Computed values

compound & system & theory & force on SiCl at 10.03 fs (positive back toward the surface) [eV/Å] & force on SiCl at 21 fs (positive back toward the surface) [eV/Å] & force on SiCl at 35.45 fs (positive back toward the surface) [eV/Å] & force on SiCl at 53.68 fs (positive back toward the surface) [eV/Å] & force on SiCl at 72.28 fs (positive back toward the surface) [eV/Å] & force on SiCl at 94.2 fs (positive back toward the surface) [eV/Å] \\
\hline
(100)-oriented Si$_{0.5}$Ge$_{0.5}$ (2×1 surface reconstruction, termination of 1 Cl/dimer atom) & recoil ejection of SiCl from the surface, kick along the outward normal to the group SiCl as a whole, which has 2 Si-Si and 1 Si-Ge bonds to the surface and whose Si lies 2.10 Å below the highest atom, 1.22 nm² cell at 0 K, one trajectory after a recoil of 8.721 eV & r2SCAN molecular dynamics & 3.30 & 4.47 & 3.26 & 1.41 & 1.11 & 0.72 \\